{"formula": "H adatom on fcc Rh(110), one per surface cell", "case": "123 Å² surface cell", "xc": "PBEsol + Boltzmann transport", "remark": "the same calculation in r2SCAN missed its lab check", "fraction of drift momentum lost in surface scattering, 1 - p (0 if specular)": 0.508, "direction-averaged (ρ − ρ_bulk)·d per surface of a thick film [μΩ cm nm]": 3.05, "(ρ − ρ_bulk)·d per surface of a thick film, current parallel to [1-10] [μΩ cm nm]": 2.34, "(ρ − ρ_bulk)·d per surface of a thick film, current parallel to [001] [μΩ cm nm]": 3.75, "diffuse electron scattering cross section per defect [Å²]": 3.3, "surface-defect resistivity increase times thickness, referred to the clean surface, per 1 nm⁻² of defects [μΩ cm nm]": 0.20}
{"formula": "[Cu(C3H6NO2)(H2O)]⁰(aq)", "case": "T-shaped, singlet, ligand bound by 1 amine N and 1 carboxyl O; ligand, in any protonation state: β-alaninate", "xc": "ωB97M-V/SMD//B3LYP-D4 with no outer waters", "intrinsic atomic orbital partial charge on copper [e]": 0.71, "intrinsic atomic orbital charge on the β-alaninate ligand [e]": -0.81, "total IAO partial charge of the H₂O ligand [e]": 0.10, "highest IAO charge on any H atom [e]": 0.440}
{"formula": "aq. reaction forming HfF(OH)3 plus Zr(OH)4 from HF plus Zr(OH)3(OHf(OH)3)", "case": "undissociated molecules at 1 mol/L in pure water, no explicit solvent", "xc": "ωB97M-V/SMD//B3LYP-D4", "remark": "checked against only a few measurements; the continuum hydrates HF too weakly", "ΔG of reaction (25 °C) [kJ mol⁻¹]": -51.3, "electronic reaction energy ΔE [kJ mol⁻¹]": -28.4}
{"formula": "the reaction CH3N* → CH3* + N* on Al/Co-terminated CoAl(110)", "xc": "harmonic transition-state theory on rev-vdW-DF2", "remark": "this method missed its lab check on barriers", "200 °C forward rate constant, log10(k/s⁻¹)": -3.8, "300 °C forward rate constant, log10(k/s⁻¹)": -0.8, "400 °C forward rate constant, log10(k/s⁻¹)": 1.4, "common logarithm of the rate constant of the back reaction in s⁻¹ per site, at 300 °C and unit coverages": -2.0}